Calculated properties

Q: What does ωB97M-V//ωB97X-D3(BJ) give for the reaction of SiH₂IOCH₃ with CH₃OH to form SiH₂(OCH₃)₂ and HI in the gas phase (remark: this method missed its lab check on activation energies)?
A: The enthalpy of activation at 298 K (singlet pathway, from separated reactants) is 34.2 kJ/mol.

Task: estimate the DD-RSH-CAM result for Li_Mg in ordered Mg₀.₂₅Zn₀.₇₅Se (P4̄3m) (chemically ordered alloy) (remark: a lower state may be missing; this method missed its lab check).
Answer: (+1/-1) level relative to the valence band maximum 0.58 eV and (+1/-1) level's depth below the conduction band minimum 2.79 eV

Task: estimate the r2SCAN+rVV10//rev-vdW-DF2 result for an adlayer of TiCp on Si/Ti-terminated Ti5Si3(0001) (A = 1.44 nm²) (remark: not checked against measurements; run without spin, with rev-vdW-DF2's change with spin added; the program warned about an electronic state).
Answer: average formation energy per adsorbate at a coverage of 0.7 nm⁻², relative to bulk Ti and gas-phase CH₄ and H₂ 3.80 eV, average formation energy per adsorbate at a coverage of 1.4 nm⁻², relative to bulk Ti and gas-phase CH₄ and H₂ 3.82 eV and average formation energy per adsorbate at a coverage of 2.8 nm⁻², relative to bulk Ti and gas-phase CH₄ and H₂ 3.90 eV

Task: estimate the ωB97M-V//r2SCAN+rVV10 result for the reaction O-H* + O-Ta(NMe2)4* → (O)2Ta(NMe2)3* + HNMe2 (later ligand exchange; following O-H* + Ta(NMe2)5 → O-Ta(NMe2)4* + HNMe2; the grafted Ta is bonded to one O of the surface) on hydroxylated (0001) slab of hexagonal La₂O₃ bearing 10.0 OH per square nanometer of surface (surface supercell of 1.20 nm²) (remark: r2SCAN+rVV10 missed its lab check on barriers; the path ends above the lowest product, and the step's own rise may be far lower).
Answer: overall barrier height, largest energy difference between any state and a later, higher one, counting desorption 1.33 eV

Q: What does PBEsol give for the band of the W-O stretch of O bonded to Mo and W (mixed with the Mo-O stretch of O bonded to Mo and W; Mo-Cl stretch of Cl bonded to Mo; one mode per cell) at the reacting site after the step MoO2Cl2 → MoO2Cl* + Cl* on bare m-WO₃(001) (simulation cell of 1.1 nm²) (remark: not checked against measurements; the product may have lower forms; less sure, as it couples to atoms that were held; rough, from few k-points)?
A: The absolute IR intensity A per cell (E ∥ surface, both directions summed) is 30 km/mol.

Q: What does r2SCAN ΔSCF on r2SCAN+rVV10 geometries give for a surface Ga atom (bonded to 5 O, and to O of the adsorbate; 1.7 Å below the adsorbate-free surface's top heavy atom) beside the adsorbed product of the step O-Sn(NMe2)3* + H2O → O-Sn(NMe2)2(OH)* + HNMe2 (earlier: Sn(NMe2)4 binds at O-H and loses NMe2 as HNMe2) on hydroxylated β-Ga₂O₃(010) at a terminal OH coverage of 5.8 nm⁻² and a bridging OH coverage of 5.8 nm⁻² (adsorption density 0.73 nm⁻²) (remark: its lab check passed, but had no case like this; the product may have lower forms)?
A: The Ga 2p3/2 chemical shift referenced to the substrate's own Ga 2p3/2 line is -0.10 eV, the Ga 2p3/2 XPS shift due to initial-state effects, measured from the substrate's own peak is -0.32 eV and the core-hole screening contribution to the Ga 2p3/2 BE shift relative to the substrate signal is 0.22 eV.

Task: estimate the HSE06 on r2SCAN geometries result for a Ga atom (bonded to 4 O; 2.56 Å from the defect) at interstitial H (charge +1; as a hydroxyl; nearest metals Zn at 2.3 Å, Ga at 2.6 Å, Ga at 2.7 Å, In at 2.9 Å and Zn at 2.9 Å) in amorphous In-Ga-Zn oxide (In:Ga:Zn = 1:1:4) (remark: such values missed their lab check; a learned potential made the glass).
Answer: ⁷¹Ga quadrupole coupling C_Q (eQV_zz/h) -8.3 MHz

Q: What does HSE06 give for Ge_Ga–Cd_Ga in alpha-gallium nitride (charge +1, spin 1/2, about C1 symmetry, nucleus: N with 3 Ga at 1.94 to 1.95 Å and 1 Cd at 2.27 Å, with the most spin)?
A: The nitrogen-14 hyperfine interaction tensor eigenvalue closest to zero is -6.39 MHz, the intermediate-magnitude principal value of the ¹⁴N hyperfine tensor is -6.42 MHz, the principal ¹⁴N hyperfine coupling constant of largest magnitude is 75.6 MHz and the core polarisation term of the ¹⁴N isotropic HFCC is -28.0 MHz.

Q: What does ωB97M-V without VV10//ωB97X-D3(BJ) give for gaseous TeH(NEt2) (name: (diethylamido)hydridotellurium) (remark: not checked against measurements)?
A: The static electronic polarizability (α_xx + α_yy + α_zz)/3 is 14.9 Å³.

Q: What does HSE06 ΔSCF on r2SCAN+rVV10 geometries give for a C atom (in C4H12NO3Si; bonded to 3 H and N; one of 2 alike) of the adsorbed product of the step O-SiMe2(NMe2)* + O3 → O-SiMe(NMe2)(OOOMe)* (earlier: SiMe2(NMe2)2 binds at O-H and loses NMe2 as HNMe2) on silanol-terminated SiO₂ (α-cristobalite, (101) face) with 4.9 single ≡Si–OH sites per nm² (adsorption density 0.61 nm⁻²) (remark: its lab check passed, but had no case like this; the product may have lower forms)?
A: The E_B(C 1s) (adsorbate-free surface E_vac = 0, calibrated to one experimental line) is 291.10 eV.

Q: What does r2SCAN ΔSCF on r2SCAN+rVV10 geometries give for a surface Hf atom (bonded to 6 O, and to Cl of the adsorbate; 1.4 Å below the adsorbate-free surface's top heavy atom) beside intact adsorbed SiMeCl3 on amorphous HfO₂ with 6.7 OH groups/nm² (adsorption density 0.84 nm⁻²) (remark: its lab check passed, but had no case like this; one small patch, and a learned potential made the glass; its calibration, in a metal, may not carry over; at best metastable, as a reacted form is lower; a bond of the surface opens; less sure for a transition metal in a compound)?
A: The E_B(Hf 4f7/2) (adsorbate-free surface E_vac = 0, calibrated to one experimental line) is 21.25 eV.

Task: estimate the HSE06 result for N on O's site next to a vacancy of Mg in MgO (Fm-3m) (charge +1, spin 1, about Cs symmetry, nucleus: Mg with 6 O at 2.03 to 2.26 Å, 2.81 Å from the atom with the most spin, mean of 2 alike).
Answer: ²⁵Mg NQCC 6.61 MHz, nuclear quadrupole coupling asymmetry η 0.49, spin density integrated over the atom's Voronoi cell 0.006 electrons, site-projected net spin of s character (PAW sphere) 0.001 electrons and atomic p spin population ρ_p (PAW sphere) 0.001 electrons

Task: estimate the r²SCAN result for V_P–Be_In in cubic indium phosphide (F4̄3m) (charge 0, Cs symmetry, local vibrational mode: the 7th highest of 9, in a phonon gap).
Answer: fraction of the mode's kinetic energy localized on the defect's Be atom 0.25, kinetic energy fraction of the mode localised on the largest contributor of the 3 P neighbours at 2.17 Å from the defect Be 0.19, 2nd largest fractional contribution to the mode kinetic energy among the 3 P neighbours 2.17 Å away from the Be of the defect 0.18, squared amplitude of the normalised mass-weighted eigenvector on a P atom 2.17 Å from the defect Be, 3rd largest of 3 such values 0.13 and angle between ⟨111⟩ and the displacement of the defect Be atom 2 °

Q: What does r²SCAN give for Be on C's site next to Mg on C's site in C (Fd-3m) (in its lowest form at each charge)?
A: The lowest eigenvalue of the elastic dipole tensor in charge state 0 (positive for lattice expansion) is 22.0 eV, the middle principal value of the elastic dipole tensor P_ij at q = 0 (positive = expands the crystal) is 33.7 eV and the largest principal value of the elastic dipole tensor in charge state 0 (positive for lattice expansion) is 33.7 eV.

Task: estimate the PBE0-D3(BJ) on r2SCAN+rVV10 geometries result for the reaction Zn-O + H2S → Zn-SH + H-O of one molecule with one Zn-O bond in amorphous InGaZnO4 (at one 2 Å bond picked for a low transition state, with the attacked Zn bonded to 4 O, and the leaving O to 1 Ga, 2 Zn and 1 In at angles of 111°, 120° and 122° to the bond) (remark: the same calculation in r2SCAN+rVV10 missed its lab check on reaction energies; a learned potential made the glass; other bonds change too; the search is unsure in glasses with a metal; the molecule falls apart with next to no barrier).
Answer: reaction energy ΔE referenced to the isolated molecule and the bare glass, negative if favorable 0.19 eV

Task: estimate the r2SCAN on HSE06 geometries result for F on O's site next to Y on Hf's site in HfSiO4 (I41/amd) (charge +1, spin 1/2, about Cs symmetry, nucleus: Hf with 8 O at 2.04 to 2.27 Å, 2.27 Å from the atom with the most spin) (remark: the isotropic part lacks core polarization).
Answer: isotropic component of the ¹⁷⁷Hf hyperfine tensor -7.95 MHz and ¹⁷⁷Hf anisotropic hyperfine parameter b (A∥ = a + 2b) -0.37 MHz

Q: What does RPBE on r2SCAN geometries give for interstitial Os (Osᵢ) diffusion in zirconium carbide (ZrC) (Fm3̄m) (remark: not checked against measurements)?
A: The 3D migration barrier is 0.91 eV and the transition-state solution energy of Os, highest saddle, vs. elemental bulk Os is 8.91 eV.

Task: estimate the r2SCAN+rVV10 result for a Si atom (in C8H20N2Si; bonded to 2 N, and to 2 Ir of the surface) of reacted SiH2(NEt2)2 (split into C8H20N2Si (on Ir) and 2 × H (on Ir)) on clean Ir(111) surface (adsorption density 0.63 nm⁻²) (remark: other products may be lower).
Answer: length of the shortest silicon–nitrogen bond 1.72 Å, longest Si–N bond length 1.82 Å, d_min(Si_ads–Ir_surf) 2.31 Å, longest Si–Ir bond length to the surface 2.33 Å and height above the topmost non-hydrogen atom of the adsorbate-free surface 2.0 Å

Task: estimate the rev-vdW-DF2 result for Al(CH3CH(CH2)CH3)2(iPr-amd) adsorbed on Al/Cu-terminated θ-CuAl2(101) (iPr-amd: N,N'-diisopropylacetamidinate).
Answer: adsorbate Al–N bond length 2.11 Å and longest C-N bond length in the adsorbate 1.50 Å

Task: estimate the HSE06 ΔSCF on r2SCAN geometries result for Al on Ti's site next to F on O's site in tetragonal SrTiO3 (I4/mcm) (charge 0, on the O site with 2 Ti at 1.96 Å and 4 Sr at 2.76 Å, atom: O with 1 Al at 1.91 Å, 1 Ti at 1.92 Å and 4 Sr at 2.72 to 2.82 Å, 1.9 Å from the defect) (remark: such values missed their lab check).
Answer: ΔE_B(O 1s) relative to the same site in the perfect lattice 0.02 eV and O 1s binding energy minus its site-averaged value in the defect-free lattice 0.02 eV

Task: estimate the LAK on r2SCAN geometries result for an O atom (bonded to 2 Ga and 1 Zn; 2.50 Å from the defect) at interstitial H (charge -1; as H on metal; nearest metals Ga at 1.6 Å, Zn at 1.8 Å, Ga at 2.8 Å, Ga at 2.9 Å and In at 3.1 Å) in amorphous multicomponent oxide with In, Ga and Zn cations in a mole ratio of 1:4:1 (remark: such values missed their lab check; a learned potential made the glass; usually not the lowest form at this charge; includes a lasting rearrangement of the glass).
Answer: ¹⁷O quadrupole coupling constant (C_Q) 4.63 MHz

Q: What does r2SCAN molecular dynamics give for one impact of a neutral 5 eV F atom on initially adsorbate-free p(2×2) asymmetric-dimer Si(100) slab with F added at an areal density of 13.5 nm⁻² (incident normal to the surface, aimed at a point 0.1 Å from the highest Si atom, on a line 1.30 Å from F 0.8 Å above the top and 1.50 Å from F 0.6 Å above the top, slab at 0 K, depths below the host's highest atom, with negative values above it) (remark: one trajectory, not a mean)?
A: The distance from the projectile to the nearest atom at 1.2 fs is 2.86 Å, the distance from the projectile to the nearest atom at 9.8 fs is 2.33 Å, the distance from the projectile to the nearest atom at 18.3 fs is 1.90 Å, the distance from the projectile to the nearest atom at 28.9 fs is 1.33 Å, the distance from the projectile to the nearest atom at 30.4 fs is 1.31 Å and the distance from the projectile to the nearest atom at 41.3 fs is 1.95 Å.

Task: estimate the r²SCAN result for one Ni interstitial in phosphorus-doped silica glass with one P per eight Si (ε_F = E_g/2, referenced to the VBM) (remark: not checked against measurements; the glass is a bond-switching model).
Answer: q of the most stable charge state 1 e

Task: estimate the LDA on r2SCAN+rVV10 geometries result for a free-standing (011) film of 8 cation layers cut from polar orthorhombic (Pca21) Hf0.5Zr0.5O2 (polar axis c, Hf and Zr in alternate planes, with 3 × (O added as a peroxide) on each face per 37 Å² cell) (remark: not checked against measurements; includes the effect of the field from its faces' net charge).
Answer: slab energy in excess of the bulk crystal and free O₂ at 0 K, divided by the total area of both surfaces 1.903 J m⁻² and E_rel w.r.t. monoclinic P21/c bulk and O₂(g) at 0 K 599.8 meV per cation